First-principles data

- zinc-blende AlAs in F-43m, +0.8% biaxial strain in the (110) plane: GGA-PBEsol (remark: doubtful) effective mass of electrons 0.31 m_e; vs expt.: unstrained AlAs (F-43m): electron mass = 0.34 m_e (300 K, density-of-states, per valley)